Q: What does r2SCAN give for the Si_C defect in CHfN2Nb3 in C2 (1 out of 5)?
A: The substitutional energy is 4.13 eV.

Q: What does r2SCAN+rVV10 give for a (100)-oriented surface of Co2Ir3Ru2 in C2/m (13.0 Å thick layer)?
A: The mean density of states in a window of roughly ±0.2 eV centred on E_F is 1.063 states/eV per atom, the spin polarisation in the vicinity of the Fermi level is -16.61 % and the largest local spin magnetic moment μ_spin is 2.064 μB.

Q: What does r2SCAN+D3(BJ)-ATM give for the Te_Se defect (site 1 of 2) in Br2NbSe2 in C2/m (1 out of 20) (remark: doubtful: it includes the strain energy of another functional's geometry)?
A: The substitutional energy is 0.51 eV.

Q: What does PBEsol give for CaCu2GeS4 in I-42m?
A: The stiffness matrix element C13 is 61.69 GPa, the stiffness matrix element C33 is 60.40 GPa, the stiffness matrix element C44 is 21.00 GPa, the isotropic Poisson ratio (VRH) is 0.393, the polycrystalline longitudinal sound velocity is 4.792 km s⁻¹ and the transverse acoustic velocity v_T in polycrystalline form is 2.013 km s⁻¹.

Q: What does vdW-DF2 give for the Au_Pd defect (4-fold site) in AgLa2P4Pd3 in C222 (1 out of 9)?
A: The substitutional energy is 0.60 eV.

Q: What does r2SCANh give for the neutral V_P defect (site 2 of 5) in Al3GaInP5 in Cm (cell size N_atoms = 30)?
A: The calculated widest gap in the density of states around E_F is 0.645 eV, the calculated HOMO-LUMO gap is 0.000 eV, the net magnetic moment of the simulation cell (spin only) is 1 μB and the largest local spin magnetic moment μ_spin is 0.078 μB.

Q: What does N12 give for the neutral V_Zn defect (site 2 of 2) in HgMg3Te6Zn2 in P3m1 (cell size N_atoms = 36) (remark: doubtful: the moment doesn't fit the electron count, so bands are partly filled on this k-mesh)?
A: The net magnetic moment of the simulation cell (spin only) is 1.276 μB and the largest local spin magnetic moment μ_spin is 0.146 μB.

Q: What does HSE06 give for a (001)-oriented surface of scheelite europium(III) vanadate (8.5 Å thick layer)?
A: The largest local spin magnetic moment μ_spin is 5.965 μB.